Q: What does DFT-r2SCAN give for Rb2MgHg3F12 (R-3m)?
A: The mean combined spin moment of each Hg atom and the polarization it induces is 0.46 μB.

Task: estimate the DFT-r2SCAN result for CoMo2P4V (P-3m1) (remark: With all its spins parallel, the crystal lies 25 meV per spin above this order in r2SCAN, which is far less than in the model. So its spins don't follow the model, and none of these values can be relied on).
Answer: mean combined spin moment of each V atom and the polarization it induces 0.92 μB

Task: estimate the r2SCAN+U result for Cr4F12W (I4/mmm).
Answer: mean combined spin moment of each Cr atom and the polarization it induces 4 μB and mean combined spin moment of each W atom and the polarization it induces 2 μB

Q: What does DFT-r2SCAN give for Fr2NaCrH6 (P-3m1)?
A: The mean combined spin moment of each Cr atom and the polarization it induces is 3 μB.

Task: estimate the r2SCAN+U+rVV10 result for Cl5MnRb3 (I4/mcm).
Answer: mean combined spin moment of each Mn atom and the polarization it induces 5 μB

Task: estimate the r2SCAN+U result for Mg2NiO3 (C2/m).
Answer: mean combined spin moment of each Ni atom and the polarization it induces 2 μB

Task: estimate the DFT-r2SCAN result for Ba2RuIrO6 (R-3m).
Answer: mean combined spin moment of each Ru atom and the polarization it induces 2.64 μB

Q: What does DFT-r2SCAN give for MnS7Y4 (Cm)?
A: The mean combined spin moment of each Mn atom and the polarization it induces is 5 μB.

Task: estimate the r2SCAN+U result for F4SnV (C2/c).
Answer: mean combined spin moment of each V atom and the polarization it induces 3 μB

Q: What does DFT-r2SCAN give for Al2CoFe (I4/mmm)?
A: The mean combined spin moment of each Fe atom and the polarization it induces is 1.82 μB and the mean combined spin moment of each Co atom and the polarization it induces is 0.50 μB.

Q: What does DFT-r2SCAN give for Cu3Gd3Sb4 (I-43d)?
A: The mean combined spin moment of each Gd atom and the polarization it induces is 7 μB.

Task: estimate the r2SCAN+U+rVV10 result for Rb2Mn3Br8 (R-3m).
Answer: mean combined spin moment of each Mn atom and the polarization it induces 5 μB

Task: estimate the DFT-r2SCAN result for TaV2Sn (P4/mmm).
Answer: mean combined spin moment of each V atom and the polarization it induces 1.59 μB

Task: estimate the r2SCAN+U+rVV10 result for Cl5MnSnTl (C2/c).
Answer: mean combined spin moment of each Mn atom and the polarization it induces 5 μB

Task: estimate the r2SCAN+U result for Sm2Co(SO4)2(TeO3)2 (P-1).
Answer: mean combined spin moment of each Co atom and the polarization it induces 3 μB

Task: estimate the r2SCAN+U result for BiMnO(AsO4) (P-1).
Answer: mean combined spin moment of each Mn atom and the polarization it induces 5 μB

Task: estimate the DFT-r2SCAN result for Sr2BiMnS5 (Cmc21).
Answer: mean combined spin moment of each Mn atom and the polarization it induces 4 μB

Q: What does r2SCAN+U give for FeLiO6Si2 clinopyroxene (P2_1/c)?
A: The mean combined spin moment of each Fe atom and the polarization it induces is 5 μB.

Task: estimate the r2SCAN+U result for Na5Cr(PO4)2F2 (P-3).
Answer: mean combined spin moment of each Cr atom and the polarization it induces 3 μB

Task: estimate the r2SCAN+U+rVV10 result for BrOV (Pmmn).
Answer: mean combined spin moment of each V atom and the polarization it induces 2 μB

Q: What does r2SCAN+U+rVV10 give for Cl4CoK2 (P2_1/c) (remark: Some of its fitted couplings may be false, so none of these values can be relied on)?
A: The mean combined spin moment of each Co atom and the polarization it induces is 3 μB.

Q: What does r2SCAN+rVV10 give for C4H8Cl2CoO2 (C2/c)?
A: The mean combined spin moment of each Co atom and the polarization it induces is 3 μB.

Task: estimate the DFT-r2SCAN result for GdNbO4 (C2/c).
Answer: mean combined spin moment of each Gd atom and the polarization it induces 7 μB

Q: What does r2SCAN+U give for MoO6WZn2 (P2_1/c)?
A: The mean combined spin moment of each W atom and the polarization it induces is 1 μB and the mean combined spin moment of each Mo atom and the polarization it induces is 3 μB.

Task: estimate the DFT-r2SCAN result for Mn3Br7Cl (P3m1).
Answer: mean combined spin moment of each Mn atom and the polarization it induces 4.32 μB

Task: estimate the DFT-r2SCAN result for Co2PdPtSi2 (P4mm).
Answer: mean combined spin moment of each Co atom and the polarization it induces 0.27 μB

Task: estimate the DFT-r2SCAN result for Rh2Pt9Au (P4/mmm).
Answer: mean combined spin moment of each Rh atom and the polarization it induces 1.24 μB

Task: estimate the r2SCAN+rVV10 result for F4Rh (Cmmm).
Answer: mean combined spin moment of each Rh atom and the polarization it induces 1 μB

Q: What does r2SCAN+rVV10 give for AlCs2MnTe4 (Fddd)?
A: The mean combined spin moment of each Mn atom and the polarization it induces is 4 μB.

Q: What does DFT-r2SCAN give for Zr2Cr2Ge2C (C2/m)?
A: The mean combined spin moment of each Cr atom and the polarization it induces is 2.01 μB.

Task: estimate the r2SCAN+U result for AlFeO6Y2 (P2_1/c).
Answer: mean combined spin moment of each Fe atom and the polarization it induces 5 μB

Q: What does r2SCAN+rVV10 give for CsCrSnSe4 (Pm)?
A: The mean combined spin moment of each Cr atom and the polarization it induces is 3 μB.